Calculated properties

Crystal	Symmetry	Case	Theory	Remark	Result
InP	-	complex formed by a missing P atom and N on the P site	r2SCAN	-	binding energy of the complex for N_P (q = 0) + v_P (q = +3) → (N_P–v_P) (q = +3) (positive means attraction) 0.12 eV; binding energy of the complex for N_P (q = 0) + v_P (q = +1) → (N_P–v_P) (q = +1) (positive means attraction) 0.08 eV; binding energy of the complex for N_P (q = 0) + v_P (q = -1) → (N_P–v_P) (q = -1) (positive means attraction) 0.18 eV
SrZn2(AsO4)2	P2_1/c, No. 14	missing O atom, 4e site, x = 0.06, y = 0.63, z = 0.62, in the growth limit that most favours the defect	r2SCAN with HSE06 band edges	further charges may be stable	ΔHf (EF = E_VBM + Eg/2) 0.96 eV